Computed values

| Crystal | Space group | experiment | Method | Result |
|---|---|---|---|---|
| MgPu2I6 | C2/m | - | r2SCAN+rVV10 | total magnetic moment per atom 1.33 μB/atom |
| CaAgZnCl5 | C2/c | - | HSE06 | computed minimum direct band gap 4.96 eV; computed band gap with SOC 4.78 eV |
| hexagonal PbS | P63mc | PbS (Fm-3m): refractive index 4.19 (at 6000 nm), refractive index 3.91 (average index) | r2SCAN shifted to the HSE06 gap with spin–orbit coupling | ordinary refractive index at 589 nm 4.08; index of refraction along c at a wavelength of 589 nm 4.70 |
| hexagonal GaTi5Sb3 | P63/mcm | - | r2SCAN | ratio of absorption cross-section to particle volume for a small sphere suspended in water at wavelengths of 400 to 700 nm 16 μm²/μm³; ratio of absorption cross-section to particle volume for a small sphere suspended in water at wavelengths of 700 to 1350 nm 5.5 μm²/μm³ |